DFT results

When La4GaSbO (space group No. 63) is calculated with r²SCAN+rVV10, the principal EFG component Vzz at the Ga site is -1.89 ×10²¹ V/m², the asymmetry parameter of the electric field gradient at Ga is 0.67, the unsigned quadrupole coupling constant (QCC) of Ga is 7.83 MHz, the highest-frequency Ga NQR line is 4.20 MHz, the principal EFG component Vzz at the Sb site is 5.76 ×10²¹ V/m² and the asymmetry parameter of the electric field gradient at Sb is 0.13.
When Y3ScS6 (space group No. 11) is calculated with r2SCAN meta-GGA, the principal EFG component Vzz at the Sc site is 1.33 ×10²¹ V/m², the asymmetry parameter of the electric field gradient at Sc is 0.73, the unsigned quadrupole coupling constant (QCC) of Sc is 7.10 MHz and the highest-frequency Sc NQR line is 1.44 MHz.
We ran r2SCAN meta-GGA on Gd2Fe2I (space group P63/mmc) and found that its principal EFG component Vzz at the Gd site is 2.36 ×10²¹ V/m², its asymmetry parameter of the electric field gradient at Gd is 0.00, its unsigned quadrupole coupling constant (QCC) of Gd is 72.5 MHz, its highest-frequency Gd NQR line is 36.2 MHz, its principal EFG component Vzz at the Fe site is 5.17 ×10²¹ V/m² and its asymmetry parameter of the electric field gradient at Fe is 0.00.
When K6AgBr5 (space group C2/m) is calculated with r²SCAN+rVV10, the principal EFG component Vzz at the Ag site is -0.067 ×10²¹ V/m² and the asymmetry parameter of the electric field gradient at Ag is 0.06.